First-principles data

Task: estimate the RPBE against the same structure result for Zr2N2Te in I4/mmm, No. 139 (compare: structure).
Answer: DFT-RPBE total energy minus that of the lower structure reported for this attempt 66 meV atom⁻¹

Task: estimate the RPBE against the same structure result for the tungsten telluride WTe2 in R-3m, No. 166 (compare: structure).
Answer: DFT-RPBE total energy minus that of the lower structure reported for this attempt 30 meV atom⁻¹

Q: What does RPBE against the same structure give for the lithium beryllium hydride Li2BeH4 in R-3, No. 148 (compare: structure)?
A: The DFT-RPBE total energy minus that of the lower structure reported for this attempt is 28 meV atom⁻¹.

Task: estimate the RPBE against the same structure result for the potassium indium oxide KInO2 in I-42d, No. 122 (compare: structure).
Answer: DFT-RPBE total energy minus that of the lower structure reported for this attempt -2 meV atom⁻¹

Task: estimate the RPBE against the same structure result for CrBO3 in Pnma, No. 62 (compare: structure).
Answer: DFT-RPBE total energy minus that of the lower structure reported for this attempt 40 meV atom⁻¹

Q: What does RPBE against the same structure give for the potassium gold oxide KAuO2 in Immm, No. 71 (compare: structure)?
A: The DFT-RPBE total energy minus that of the lower structure reported for this attempt is -51 meV atom⁻¹.

Q: What does RPBE against the same structure give for LuOCl in P4/nmm, No. 129 (compare: structure)?
A: The DFT-RPBE total energy minus that of the lower structure reported for this attempt is 78 meV atom⁻¹.

Q: What does RPBE against the same structure give for orthorhombic-II ZrO2 (compare: structure)?
A: The DFT-RPBE total energy minus that of the lower structure reported for this attempt is 147 meV atom⁻¹.

Q: What does RPBE against the same structure give for the calcium silicide Ca2Si in Fm-3m, No. 225 (compare: structure)?
A: The DFT-RPBE total energy minus that of the lower structure reported for this attempt is 1 meV atom⁻¹.

Task: estimate the RPBE against the same structure result for alpha-NaFeO2-type SrHfN2 in R-3m (compare: structure).
Answer: DFT-RPBE total energy minus that of the lower structure reported for this attempt 55 meV atom⁻¹

Q: What does RPBE against the same structure give for CsOH·2H2O in P4mm (compare: structure)?
A: The DFT-RPBE total energy minus that of the lower structure reported for this attempt is 4 meV atom⁻¹.

Q: What does RPBE against the same structure give for the scandium palladium arsenide ScPdAs in P-62m, No. 189 (compare: structure)?
A: The DFT-RPBE total energy minus that of the lower structure reported for this attempt is 7 meV atom⁻¹.

Q: What does RPBE against the same structure give for Sr(OH)2·H2O in Pm, No. 6 (compare: structure)?
A: The DFT-RPBE total energy minus that of the lower structure reported for this attempt is 12 meV atom⁻¹.

Q: What does RPBE against the same structure give for LiFeSi2O6 in P21, No. 4 (compare: structure)?
A: The DFT-RPBE total energy minus that of the lower structure reported for this attempt is 57 meV atom⁻¹.

Task: estimate the RPBE against the same structure result for ThSi2-type BaGe2 in I41/amd, No. 141 (compare: structure).
Answer: DFT-RPBE total energy minus that of the lower structure reported for this attempt 45 meV atom⁻¹

Q: What does RPBE against the same structure give for Zn(OH)F in P3m1, No. 156 (compare: structure)?
A: The DFT-RPBE total energy minus that of the lower structure reported for this attempt is 9 meV atom⁻¹.

Q: What does RPBE against the same structure give for cotunnite HfO2 (compare: structure)?
A: The DFT-RPBE total energy minus that of the lower structure reported for this attempt is 167 meV atom⁻¹.